{"compound": "hydrogenated amorphous silicon carbonitride (a-SiCN:H, 39 at.% H, Si36N22C28H54 cell)", "system": "reaction Si-CH3 + NH3 → Si-NH2 + CH4 of one molecule with one Si-CH3 bond, product configuration for a single 1.87 Å bond chosen for a low saddle-point energy, initial neighbours 2 N and 2 C for the attacked Si, 3 H and 1 Si for the leaving C, angles to the bond at the latter 109°, 110° and 114°", "method": "r²SCAN+rVV10", "remark": "the glass is a bond-switching model", "Bader charge on Si at the site of attack [e]": 2.98, "partial charge (Bader) on the molecule's N [e]": -1.59}
{"compound": "hydrogenated amorphous silicon carbonitride (a-SiCN:H, 21 at.% H, Si46N32C26H28 cell)", "system": "reaction Si-H + HF → Si-F + H2 of one molecule with one Si-H bond, at one 1.49 Å bond picked as typical, with the attacked Si bonded to H at 1.49, N at 1.81, C at 1.94 and C at 2.13 Å, and the leaving H to 1 Si, with the molecule beside it, before it reacts", "method": "r²SCAN+rVV10", "remark": "the glass is a bond-switching model", "Bader charge on Si at the site of attack [e]": 2.64, "Bader charge on the leaving H atom [e]": -0.67, "partial charge (Bader) on the molecule's F [e]": -0.79, "Bader charge of the transferred hydrogen [e]": 0.62}
{"compound": "organosilicate glass (SiCOH) with one methyl group to each Si (modelled as Si22C22O33H66)", "system": "reaction Si-O + HBr → Si-Br + H-O of one molecule with one Si-O bond, at one 1.64 Å bond picked for a low transition state, with the attacked Si bonded to O at 1.62, O at 1.64, O at 1.65 and C at 1.84 Å, and the leaving O to 2 Si at an angle of 127° to the bond, at the transition state", "method": "r²SCAN+rVV10", "remark": "the glass is a bond-switching model", "Bader charge on Si at the site of attack [e]": 2.98, "Bader charge on the leaving O atom [e]": -1.50, "partial charge (Bader) on the molecule's Br [e]": -0.67, "Bader charge of the transferred hydrogen [e]": 0.64}
{"compound": "hydrogenated amorphous silicon, with 10% H (modelled as H12Si108)", "system": "reaction Si-H + H2O → Si-OH + H2 of one molecule with one Si-H bond, at one 1.49 Å bond picked as typical, with the attacked Si bonded to H at 1.49, H at 1.49, Si at 2.30 and Si at 2.30 Å, and the leaving H to 1 Si, with the molecule beside it, before it reacts", "method": "r²SCAN+rVV10", "remark": "a learned potential made the glass", "Bader charge on Si at the site of attack [e]": 1.36, "Bader charge on the leaving H atom [e]": -0.65, "partial charge (Bader) on the molecule's O [e]": -1.29, "Bader charge of the transferred hydrogen [e]": 0.62}
{"compound": "FSG (SiOF) with 7 at.% F (modeled as Si36F8O68)", "system": "reaction Si-O + HF → Si-F + H-O of one molecule with one Si-O bond, at one 1.62 Å bond picked for a low transition state, with the attacked Si bonded to 1 F and 3 O, and the leaving O to 2 Si at an angle of 122° to the bond, before the molecule comes", "method": "r²SCAN+rVV10", "remark": "the glass is a bond-switching model", "Bader charge on Si at the site of attack [e]": 3.27, "Bader charge on the leaving O atom [e]": -1.62}
{"compound": "Si42C10O64 model of amorphous silicon oxycarbide containing 9 at.% carbon and no hydrogen", "system": "reaction Si-C + HF → Si-F + H-C of one molecule with one Si-C bond, at one 1.89 Å bond picked as typical, with the attacked Si bonded to 2 O and 2 C, and the leaving C to 4 Si at angles of 84°, 103° and 112° to the bond, in the product", "method": "r²SCAN+rVV10", "remark": "the glass is a bond-switching model", "Bader charge on Si at the site of attack [e]": 3.11, "Bader charge on the leaving C atom [e]": -2.00, "partial charge (Bader) on the molecule's F [e]": -0.87, "Bader charge of the transferred hydrogen [e]": 0.06}
{"compound": "hydrogenated amorphous silicon nitride (SiN:H) with 20% H (modelled as Si44N62H26)", "system": "reaction Si-H + HBr → Si-Br + H2 of one molecule with one Si-H bond, at one 1.48 Å bond picked for a low product, with the attacked Si bonded to 1 H and 3 N, and the leaving H to 1 Si, at the transition state", "method": "r²SCAN+rVV10", "remark": "the glass is a bond-switching model", "Bader charge on Si at the site of attack [e]": 2.96, "Bader charge on the leaving H atom [e]": -0.34, "partial charge (Bader) on the molecule's Br [e]": -0.60, "Bader charge of the transferred hydrogen [e]": 0.18}
{"compound": "low-k organosilicate glass (SiCOH) with a 2:3 CH3:Si ratio (Si27C18O45H54 supercell)", "system": "reaction Si-O + HF → Si-F + H-O of one molecule with one Si-O bond, product, one typical site with d(Si–O) = 1.63 Å and ∠Si–O–Si = 148° before reaction, attacked Si bound to 3 O + 1 C, leaving O to 2 Si", "method": "r²SCAN+rVV10", "remark": "the glass is a bond-switching model", "Bader charge on Si at the site of attack [e]": 3.17, "Bader charge on the leaving O atom [e]": -1.47, "partial charge (Bader) on the molecule's F [e]": -0.86, "Bader charge of the transferred hydrogen [e]": 0.66}
{"compound": "amorphous SiO2 (OH/Si = 1/6, modeled as Si36O75H6)", "system": "reaction Si-O + H2O → Si-OH + H-O of one molecule with one Si-O bond, at a single typical bond 1.62 Å long, where the attacked silicon has 4 Si–O bonds and the leaving oxygen has 2 O–Si bonds 142° apart, ahead of the molecule's arrival", "method": "r²SCAN+rVV10", "remark": "the glass is a bond-switching model", "Bader charge on Si at the site of attack [e]": 3.25, "Bader charge on the leaving O atom [e]": -1.64}
{"compound": "Si2N2O with an amorphous structure", "system": "reaction Si-O + HCl → Si-Cl + H-O of one molecule with one Si-O bond, at one 1.63 Å bond picked as typical, with the attacked Si bonded to 2 O and 2 N, and the leaving O to 2 Si at an angle of 135° to the bond, before the molecule comes", "method": "r²SCAN+rVV10", "remark": "a learned potential made the glass", "Bader charge on Si at the site of attack [e]": 3.20, "Bader charge on the leaving O atom [e]": -1.64}
{"compound": "Si40O40N18C10H14 model of amorphous SiOCN with 11 at.% hydrogen", "system": "reaction Si-N + H2O → Si-OH + H-N of one molecule with one Si-N bond, at one 1.72 Å bond picked as typical, with the attacked Si bonded to 2 O and 2 N, and the leaving N to 3 Si at angles of 122° and 127° to the bond, in the product", "method": "r²SCAN+rVV10", "remark": "the glass is a bond-switching model; the attacked bond doesn't fully break", "Bader charge on Si at the site of attack [e]": 3.19, "Bader charge on the leaving N atom [e]": -2.01, "partial charge (Bader) on the molecule's O [e]": -1.41, "Bader charge of the transferred hydrogen [e]": 0.48}
{"compound": "Si-rich a-SiN:H with 13 at.% H (Si52N56H16 model)", "system": "reaction Si-H + H2O → Si-OH + H2 of one molecule with one Si-H bond, at one 1.49 Å bond picked for a low transition state and for a low product, with the attacked Si bonded to 2 H and 2 N, and the leaving H to 1 Si, with the molecule beside it, before it reacts", "method": "r²SCAN+rVV10", "remark": "the glass is a bond-switching model", "Bader charge on Si at the site of attack [e]": 2.90, "Bader charge on the leaving H atom [e]": -0.66, "partial charge (Bader) on the molecule's O [e]": -1.28, "Bader charge of the transferred hydrogen [e]": 0.60}
{"compound": "amorphous SiOₓ with x = 1.75 (modelled as Si40O70)", "system": "reaction Si-Si + HF → Si-F + H-Si of one molecule with one Si-Si bond, at one 2.29 Å bond picked for a low transition state, with the attacked Si bonded to 3 O and 1 Si, and the leaving Si to 3 O and 1 Si at angles of 100°, 109° and 120° to the bond, with the molecule beside it, before it reacts", "method": "r²SCAN+rVV10", "remark": "the glass is a bond-switching model", "Bader charge on Si at the site of attack [e]": 2.74, "Bader charge on the leaving Si atom [e]": 2.19, "partial charge (Bader) on the molecule's F [e]": -0.81, "Bader charge of the transferred hydrogen [e]": 0.76}
{"compound": "organosilicate glass (SiCOH) with one methyl group to three Si (modelled as Si30C10O55H30)", "system": "reaction Si-CH3 + H2O → Si-OH + CH4 of one molecule with one Si-CH3 bond, at one 1.83 Å bond picked for a low transition state, with the attacked Si bonded to 3 O and 1 C, and the leaving C to 3 H and 1 Si at angles of 109°, 111° and 113° to the bond, at the transition state", "method": "r²SCAN+rVV10", "remark": "the glass is a bond-switching model", "Bader charge on Si at the site of attack [e]": 3.20, "Bader charge on the leaving C atom [e]": -0.64, "partial charge (Bader) on the molecule's O [e]": -1.41, "Bader charge of the transferred hydrogen [e]": 0.56}
{"compound": "hydrogenated amorphous silicon carbide (SiC:H) with 42% H (modelled as Si40C44H60)", "system": "reaction Si-Si + H2O → Si-OH + H-Si of one molecule with one Si-Si bond, at one 2.4 Å bond picked as typical, with the attacked Si bonded to 1 H, 1 C and 2 Si, and the leaving Si to 3 C and 1 Si at angles of 89°, 111° and 119° to the bond, with the molecule beside it, before it reacts", "method": "r²SCAN+rVV10", "remark": "the glass is a bond-switching model", "Bader charge on Si at the site of attack [e]": 1.04, "Bader charge on the leaving Si atom [e]": 2.19, "partial charge (Bader) on the molecule's O [e]": -1.26, "Bader charge of the transferred hydrogen [e]": 0.60}
{"compound": "Si28B24N54C8H10 model of amorphous SiBCN with 8 at.% hydrogen", "system": "reaction Si-N + NH3 → Si-NH2 + H-N of one molecule with one Si-N bond, at one 1.67 Å bond picked as typical, with the attacked Si bonded to 3 N and 1 C, and the leaving N to 3 Si at angles of 124° and 140° to the bond, with the molecule beside it, before it reacts", "method": "r²SCAN+rVV10", "remark": "the glass is a bond-switching model", "Bader charge on Si at the site of attack [e]": 3.03, "Bader charge on the leaving N atom [e]": -2.31, "partial charge (Bader) on the molecule's N [e]": -1.48, "Bader charge of the transferred hydrogen [e]": 0.48}